Task: estimate the EV93 result for a neutral vacant manganese site in Sr2MnAsO6 in I4/m (cell size N_atoms = 40).
Answer: total spin magnetic moment of the cell 8.998 μB and largest on-site spin moment 2.733 μB

Q: What does GGA-PBEsol give for Cs3Ca3SeI8 in Cm (pair in the far arrangement)?
A: The total spin magnetic moment of the cell is 2 μB and the largest on-site spin moment is 0.657 μB.

Task: estimate the optB88-vdW result for a neutral Zn vacancy in ScZnCrO4 in Imma (28-atom cell).
Answer: total spin magnetic moment of the cell 0.005 μB and largest on-site spin moment 2.303 μB

Task: estimate the r2SCAN+D3(BJ)-ATM result for calcium substituting for zirconium in pyrochlore-type La2Zr2O7 (sublattice concentration 1/8).
Answer: total spin magnetic moment of the cell 2 μB and largest on-site spin moment 0.243 μB

Q: What does LDA give for a neutral vacant cadmium site (next to 1 O) in Cd2OS in P3m1 (cell size N_atoms = 36) (remark: doubtful)?
A: The total spin magnetic moment of the cell is 0.002 μB.

Q: What does r²SCAN give for a neutral vacant lithium site (site 2 of 3) in Li5HF4 in R-3m (cell size N_atoms = 40)?
A: The total spin magnetic moment of the cell is 1 μB and the largest on-site spin moment is 0.251 μB.

Task: estimate the r2SCAN+D3(BJ) result for a neutral vacant aluminum site in AlB6N7 in C2 (cell size N_atoms = 56).
Answer: total spin magnetic moment of the cell 3 μB and largest on-site spin moment 0.448 μB

Q: What does vdW-DF2 give for cadmium substituting for yttrium in y-Y2Si2O7 (sublattice concentration 1/8)?
A: The total spin magnetic moment of the cell is 1 μB and the largest on-site spin moment is 0.227 μB.